Computed values

[r²SCAN ΔSCF on r²SCAN+rVV10 geometries] p(2×2)-O/Ir(111) (0.25 ML, fcc hollow), Si atom (in Cl3Si; bonded to 3 Cl, and to O of the surface) of reacted SiCl4 (split into Cl3Si (on Ir and O) and Cl (on Ir)), coverage 0.98 per nm² (remark: its lab check passed, but had no case like this; other products may be lower): Si 2p3/2 core-electron binding energy (CEBE) from EF on a scale anchored to one measured line = 102.15 eV
[PBEsol ΔSCF on r²SCAN+rVV10 geometries] clean Si(100)-p(2×2) with buckled dimers, surface Si atom (bonded to 3 Si, and to S of the adsorbate; 0.3 Å below the adsorbate-free surface's top heavy atom) beside reacted EtSH (split into C2H5S (on Si) and H (on Si)), coverage 0.85 per nm² (remark: its lab check passed, but had no case like this; other products may be lower): Si 2p3/2 core ionization energy (relative to the vacuum level of the surface with no adsorbate, calibrated using one experimental peak) = 104.90 eV, silicon 2p3/2 core-electron binding energy shift (ΔCEBE) from the same level in the substrate = 0.56 eV
[HSE06 ΔSCF on r²SCAN+rVV10 geometries] dried a-SiO2 with strained, exposed Si atoms and 1.4 free OH groups per nm², surface Si atom (bonded to 3 O, and to N of the adsorbate; 1.5 Å below the adsorbate-free surface's top heavy atom) beside reacted Zr(NEtMe)4 (split into C9H24N3Zr (on O and Si) and C3H8N (on Si)), coverage 0.69 per nm² (remark: its lab check passed, but had no case like this; one small patch, and a learned potential made the glass; the surface is metastable, as it has a lower form; other products may be lower): Si 2p3/2 core ionization energy (relative to the vacuum level of the surface with no adsorbate, calibrated using one experimental peak) = 108.87 eV, silicon 2p3/2 core-electron binding energy shift (ΔCEBE) from the same level in the substrate = 0.02 eV
[PBEsol ΔSCF on r²SCAN+rVV10 geometries] uncovered (111) face of CoSi2 with a terminal silicon–cobalt–silicon trilayer, surface Si atom (bonded to 3 Co and Si, and to Cl and W of the adsorbate; 0.1 Å above the adsorbate-free surface's top heavy atom) beside reacted WCl5 (split into Cl2W (on Co and Si), 2 × Cl (on Si) and Cl (on Co and Si)), coverage 0.91 per nm² (remark: its lab check passed, but had no case like this; other products may be lower): Si 2p3/2 core-electron binding energy (CEBE) from EF on a scale anchored to one measured line = 99.74 eV, silicon 2p3/2 core-electron binding energy shift (ΔCEBE) from the same level in the substrate = 0.16 eV
[PBEsol ΔSCF on r²SCAN+rVV10 geometries] clean NiSi(010) slab (Miller indices referred to the Pnma cell with b shortest), surface Si atom (bonded to 4 Ni and Si, and to S of the adsorbate; level with the adsorbate-free surface's top heavy atom; one of 2 alike) beside adsorbed atomic S, coverage 0.89 per nm² (remark: its lab check passed, but had no case like this; the thin slab distorts; the surface is metastable, as it has a lower form; a bond of the surface opens): Si 2p3/2 core-electron binding energy (CEBE) from EF on a scale anchored to one measured line = 99.74 eV, silicon 2p3/2 core-electron binding energy shift (ΔCEBE) from the same level in the substrate = -0.03 eV
[r²SCAN ΔSCF on r²SCAN+rVV10 geometries] clean m-HfO2(-111), Si atom (bonded to 2 N and 2 C) of intact adsorbed SiMe2(NMe2)2, coverage 0.76 per nm² (remark: its lab check passed, but had no case like this; at best metastable, as a reacted form is lower): Si 2p3/2 core ionization energy (relative to the vacuum level of the surface with no adsorbate, calibrated using one experimental peak) = 106.77 eV
[HSE06 ΔSCF on r²SCAN+rVV10 geometries] β-Si3N4(0001) surface with 6.0 OH and 6.0 NH groups per nm², surface Si atom (bonded to 4 N; 2.8 Å below the surface's top heavy atom; one of 9 alike) (remark: its lab check passed, but had no case like this; the surface is metastable, as it has a lower form): Si 2p3/2 binding energy (referenced to the vacuum level, calibrated to one measured line) = 107.29 eV
[PBEsol ΔSCF on r²SCAN+rVV10 geometries] bare C54-TiSi2(001), surface Si atom (bonded to 2 Si and 3 Ti, and to F of the adsorbate; 0.1 Å below the adsorbate-free surface's top heavy atom) beside reacted WF6 (split into F4W (on Si and Ti), F (on Si and Ti) and F (on Ti)), coverage 0.64 per nm² (remark: its lab check passed, but had no case like this; the thin slab distorts; the surface is metastable, as it has a lower form; other products may be lower): Si 2p3/2 core-electron binding energy (CEBE) from EF on a scale anchored to one measured line = 100.26 eV, silicon 2p3/2 core-electron binding energy shift (ΔCEBE) from the same level in the substrate = 1.11 eV
[r²SCAN ΔSCF on r²SCAN+rVV10 geometries] bare TiN (100) substrate, Si atom (bonded to 3 Cl, and to Ti of the surface) of intact adsorbed Si2Cl6, coverage 0.86 per nm² (remark: its lab check passed, but had no case like this; partly dissociated, with a bond stretched by over 18%): Si 2p3/2 core-electron binding energy (CEBE) from EF on a scale anchored to one measured line = 101.70 eV